Calculated properties

r2SCAN predicts that Ba<sub>4</sub>PdZn (C2/c) has a total magnetic moment per atom of 0.00 μ_B/atom.

r2SCAN+U gives AcNiRuO<sub>6</sub> (P312) a total magnetic moment per atom of 0.00 μ_B/atom.

r2SCAN gives Ba2Ca3Ga2 (C2/m) a total magnetic moment per atom of 0.00 μ_B/atom.

r2SCAN gives CaCuGe (P6<sub>3</sub>/mmc) a total magnetic moment per atom of 0.11 μ_B/atom.

r2SCAN gives Ni<sub>6</sub>CuZn<sub>3</sub> (P2<sub>1</sub>/m) a total magnetic moment per atom of 0.00 μ_B/atom.

r2SCAN+rVV10 predicts that Y5CoTe4 (I4/m) has a total magnetic moment per atom of 0.00 μ_B/atom.

r2SCAN+U gives Tl<sub>3</sub>MoF<sub>7</sub> (Cm) a total magnetic moment per atom of 0.18 μ_B/atom.

r2SCAN predicts that La3Au2 (I4/mmm) has a total magnetic moment per atom of 0.00 μ_B/atom.

r2SCAN gives Ni<sub>3</sub>SnSe<sub>2</sub>S<sub>2</sub> (C2) a total magnetic moment per atom of 0.00 μ_B/atom.

r2SCAN predicts that La5Zn4In (P4/mmm) has a total magnetic moment per atom of 0.03 μ_B/atom.

r2SCAN+U gives Na<sub>2</sub>UTaO<sub>6</sub> (P4mm) a total magnetic moment per atom of 0.00 μ_B/atom.

r2SCAN predicts that Ba<sub>2</sub>GdCu<sub>3</sub>O<sub>7</sub> (Pmmm) has a total magnetic moment per atom of 0.00 μ_B/atom.

r2SCAN gives Ra<sub>2</sub>Mn<sub>3</sub>Bi<sub>2</sub>O<sub>2</sub> (I4/mmm) a total magnetic moment per atom of 0.00 μ_B/atom.

r2SCAN+U+rVV10 gives FeHCl<sub>4</sub> (P2<sub>1</sub>/m) a total magnetic moment per atom of 0.00 μ_B/atom.

r2SCAN+rVV10 gives Rb<sub>3</sub>Li<sub>2</sub>PuBr<sub>9</sub> (P-3m1) a total magnetic moment per atom of 0.00 μ_B/atom.

r2SCAN+rVV10 gives GdI<sub>4</sub> (C2/m) a total magnetic moment per atom of 0.00 μ_B/atom.

r2SCAN+U predicts that Na<sub>2</sub>NiPtO<sub>4</sub> (P2/m) has a total magnetic moment per atom of 0.00 μ_B/atom.

r2SCAN+U+rVV10 predicts that InSnVCl<sub>6</sub> (P312) has a total magnetic moment per atom of 0.22 μ_B/atom.

r2SCAN predicts that Ba2ThPuO6 (I4/m) has a total magnetic moment per atom of 0.00 μ_B/atom.

r2SCAN gives Ir<sub>2</sub>TiSi (Cmcm) a total magnetic moment per atom of 0.00 μ_B/atom.

r2SCAN+U predicts that Ra<sub>2</sub>Cu<sub>2</sub>VF<sub>12</sub> (P-1) has a total magnetic moment per atom of 0.06 μ_B/atom.

r2SCAN+U+rVV10 predicts that Rb<sub>3</sub>AgMn<sub>2</sub>Br<sub>8</sub> (P-3m1) has a total magnetic moment per atom of 0.00 μ_B/atom.

r2SCAN predicts that SrPaNb<sub>2</sub>O<sub>8</sub> (I-4) has a total magnetic moment per atom of 0.00 μ_B/atom.

r2SCAN+rVV10 gives Pb<sub>2</sub>CuO<sub>2</sub>IBr (Cm) a total magnetic moment per atom of 0.00 μ_B/atom.

r2SCAN+rVV10 gives Zr<sub>2</sub>VTe<sub>6</sub> (C2/m) a total magnetic moment per atom of 0.00 μ_B/atom.

r2SCAN predicts that LaYNpO6 (P-31c) has a total magnetic moment per atom of 0.11 μ_B/atom.

r2SCAN predicts that MnSb (Pmma) has a total magnetic moment per atom of 0.00 μ_B/atom. When MnSb (NiAs type, P63/mmc) is measured, the saturation moment per atom is 1.8 μB.

r2SCAN+U predicts that Cd<sub>2</sub>MnNbO<sub>6</sub> (C2/m) has a total magnetic moment per atom of 0.00 μ_B/atom.

r2SCAN gives LaPu<sub>2</sub>H<sub>8</sub> (Immm) a total magnetic moment per atom of 0.00 μ_B/atom.

r2SCAN predicts that Ba<sub>2</sub>BiOsO<sub>6</sub> (R-3) has a total magnetic moment per atom of 0.00 μ_B/atom.

r2SCAN+rVV10 predicts that NaTlTcBr6 (P-31c) has a total magnetic moment per atom of 0.00 μ_B/atom.

r2SCAN+rVV10 predicts that Tl<sub>3</sub>U<sub>2</sub>VSe<sub>6</sub> (C2/m) has a total magnetic moment per atom of 0.67 μ_B/atom.